Simulation summary

rVV10 gives In3Ag3Ni4 (#10) an average DOS within approximately ±0.2 eV of the Fermi level of 0.562 states/eV per atom.

PBEsol gives Pd3Tl2Se4 (#69) (in the unit cell of Tl2Ni3Se4) an average DOS within approximately ±0.2 eV of the Fermi level of 0.210 states/eV per atom.

r2SCAN gives MnAg2Sr2O2Se2 (#139) an average DOS within approximately ±0.2 eV of the Fermi level of 0.130 states/eV per atom, a spin polarisation of the electronic states near the Fermi level of -24.10 % and a largest local spin magnetic moment μ_spin of 4.097 μB.

PBEsol predicts that V2CrFe (Fm-3m) (+3% shear strain between [110] and [001]) has an average DOS within approximately ±0.2 eV of the Fermi level of 0.490 states/eV per atom, an average Fermi velocity of 2.744 10⁵ m/s, a strain energy of 2.618 meV atom⁻¹ and a shear stress σs of 2.443 GPa.

PBEsol gives FeNi3 (#139) an average DOS within approximately ±0.2 eV of the Fermi level of 0.998 states/eV per atom, an average Fermi velocity of 2.406 10⁵ m/s, a spin polarisation of the electronic states near the Fermi level of -66.01 %, a polycrystalline shear modulus in the Voigt-Reuss-Hill approximation of 107.8 GPa, a modulus of elasticity (Hill average) of 278.9 GPa and a single-crystal elastic constant C11 of 310.2 GPa.

LDA gives ZnRu2W (#123) (in the unit cell of WCo2Zn) an average DOS within approximately ±0.2 eV of the Fermi level of 0.853 states/eV per atom and an average Fermi velocity of 5.365 10⁵ m/s.

PBEsol predicts that LaZn2 (#227) (in the unit cell of Zn2Gd) (remark: doubtful: the average over energy may be far from the value at the Fermi level itself, and can even change the other way) has an average DOS within approximately ±0.2 eV of the Fermi level of 0.432 states/eV per atom.

SCAN gives Ag2PdSe (#63) an average DOS within approximately ±0.2 eV of the Fermi level of 0.123 states/eV per atom.

PBEsol predicts that CrNb2B6 (#191) (in the unit cell of V2CrB6) has an average DOS within approximately ±0.2 eV of the Fermi level of 0.306 states/eV per atom, a spin polarisation of the electronic states near the Fermi level of -0.03 %, a largest local spin magnetic moment μ_spin of 1.039 μB, a magnetocrystalline anisotropy K per atom (K > 0 for an easy axis) of -0.002 meV atom⁻¹, an E_MCA/V (easy axis positive) of -0.032 MJ/m³ and an orbital moment of the most magnetic element of -0.002 μB.

r2SCAN gives InPtSi (#129) (uniaxial [110] strain of +1.5%, laterally clamped) an average DOS within approximately ±0.2 eV of the Fermi level of 0.306 states/eV per atom, a strain energy of 2.331 meV atom⁻¹ and a uniaxial stress σ (positive in tension) of 2.513 GPa.

SG4 predicts that Fe2HfYCGe2 (#8) (P = 2.5 GPa) has an average DOS within approximately ±0.2 eV of the Fermi level of 0.503 states/eV per atom.

optB86b-vdW gives MnAu3 (I4/mmm) (remark: not the ground state) an average DOS within approximately ±0.2 eV of the Fermi level of 0.510 states/eV per atom, a spin polarisation of the electronic states near the Fermi level of -43.77 % and a largest local spin magnetic moment μ_spin of 3.974 μB.

LDA predicts that Rh2V5Ta (#115) ((001) biaxial strain, ε = +2%) (remark: doubtful: the average over energy may be far from the value at the Fermi level itself, and can even change the other way) has an average DOS within approximately ±0.2 eV of the Fermi level of 0.869 states/eV per atom.

HSE06 gives Ni3PtCa2 (#166) an average DOS within approximately ±0.2 eV of the Fermi level of 0.466 states/eV per atom, a polycrystalline shear modulus in the Voigt-Reuss-Hill approximation of 47.26 GPa, a modulus of elasticity (Hill average) of 123.4 GPa, a single-crystal elastic constant C11 of 166.1 GPa, a single-crystal elastic constant C12 of 68.54 GPa and a single-crystal elastic constant C13 of 75.03 GPa.

LDA predicts that ScCo5 (P6/mmm) has an average DOS within approximately ±0.2 eV of the Fermi level of 1.809 states/eV per atom, a spin polarisation of the electronic states near the Fermi level of -54.51 % and a largest local spin magnetic moment μ_spin of 1.308 μB.

r2SCAN predicts that α-tin has an average DOS within approximately ±0.2 eV of the Fermi level of 0.030 states/eV per atom.

vdW-DF3-opt2 gives LaPdCuCd (R3m) an average DOS within approximately ±0.2 eV of the Fermi level of 0.567 states/eV per atom and an average Fermi velocity of 5.074 10⁵ m/s.

r2SCAN predicts that TaZrPb2O6 (#225) has an average DOS within approximately ±0.2 eV of the Fermi level of 0.422 states/eV per atom, a polycrystalline shear modulus in the Voigt-Reuss-Hill approximation of 45.70 GPa, a modulus of elasticity (Hill average) of 126.7 GPa, a single-crystal elastic constant C11 of 340.4 GPa, a single-crystal elastic constant C12 of 108.0 GPa and a single-crystal elastic constant C44 of 21.57 GPa.

PBEsol predicts that AlTaHf (#194) (in the unit cell of TiTaAl) has an average DOS within approximately ±0.2 eV of the Fermi level of 0.368 states/eV per atom, a polycrystalline shear modulus in the Voigt-Reuss-Hill approximation of 102.4 GPa, a modulus of elasticity (Hill average) of 265.5 GPa, a single-crystal elastic constant C11 of 373.5 GPa, a single-crystal elastic constant C12 of 180.6 GPa and a single-crystal elastic constant C13 of 99.02 GPa.

LDA gives CrTa2S6 (#162) an average DOS within approximately ±0.2 eV of the Fermi level of 0.253 states/eV per atom, a spin polarisation of the electronic states near the Fermi level of -77.31 % and a largest local spin magnetic moment μ_spin of 2.126 μB.

r2SCAN+D3(BJ) gives Cd2Zn3Ga3 (R32) (remark: doubtful) an average DOS within approximately ±0.2 eV of the Fermi level of 0.319 states/eV per atom.

WC predicts that Co2W (#227) (FM state) has an average DOS within approximately ±0.2 eV of the Fermi level of 1.638 states/eV per atom and a largest local spin magnetic moment μ_spin of 0.004 μB.

r2SCAN predicts that Cu2Mg2Sr (#139) has an average DOS within approximately ±0.2 eV of the Fermi level of 0.509 states/eV per atom, a polycrystalline shear modulus in the Voigt-Reuss-Hill approximation of 19.94 GPa, a modulus of elasticity (Hill average) of 52.35 GPa, a single-crystal elastic constant C11 of 64.29 GPa, a single-crystal elastic constant C12 of 37.42 GPa and a single-crystal elastic constant C13 of 35.55 GPa.

PBEsol+SOC gives Ta2Co3NiSi4 (P-4m2) (remark: doubtful) an average DOS within approximately ±0.2 eV of the Fermi level of 0.517 states/eV per atom.

LDA gives CuAu-type IrNb an average DOS within approximately ±0.2 eV of the Fermi level of 0.822 states/eV per atom and an average Fermi velocity of 6.150 10⁵ m/s.

optB88-vdW gives Cu3FeZr4 (#123) an average DOS within approximately ±0.2 eV of the Fermi level of 1.131 states/eV per atom and a largest local spin magnetic moment μ_spin of 1.039 μB.

rSCAN predicts that Pt2TiW (#65) has an average DOS within approximately ±0.2 eV of the Fermi level of 0.575 states/eV per atom and an average Fermi velocity of 4.705 10⁵ m/s.

HSE06 gives Au4HfMg3 (#123) an average DOS within approximately ±0.2 eV of the Fermi level of 0.376 states/eV per atom, a polycrystalline shear modulus in the Voigt-Reuss-Hill approximation of 32.25 GPa, a modulus of elasticity (Hill average) of 86.53 GPa, a single-crystal elastic constant C11 of 101.7 GPa, a single-crystal elastic constant C12 of 82.69 GPa and a single-crystal elastic constant C13 of 82.50 GPa.

rVV10 gives SiMnSe4 (#12) ((100) biaxial strain, ε = -1%) an average DOS within approximately ±0.2 eV of the Fermi level of 0.251 states/eV per atom, a spin polarisation of the electronic states near the Fermi level of -4.25 %, a largest local spin magnetic moment μ_spin of 2.832 μB, a strain energy of 1.540 meV atom⁻¹ and an average in-plane stress (tensile positive) of -1.087 GPa.

r2SCAN gives TiNiCu2 (P21/m) (-0.5% biaxial strain in the (001) plane) an average DOS within approximately ±0.2 eV of the Fermi level of 0.601 states/eV per atom, a strain energy of 0.572 meV atom⁻¹ and an average in-plane stress (tensile positive) of -1.445 GPa.

HSE06 predicts that CrMo2N (#194) has an average DOS within approximately ±0.2 eV of the Fermi level of 0.329 states/eV per atom, a spin polarisation of the electronic states near the Fermi level of 56.79 % and a largest local spin magnetic moment μ_spin of 3.521 μB.

r2SCAN gives InSc2O (#166) (P = 4.5 GPa) an average DOS within approximately ±0.2 eV of the Fermi level of 0.285 states/eV per atom and an average Fermi velocity of 5.150 10⁵ m/s.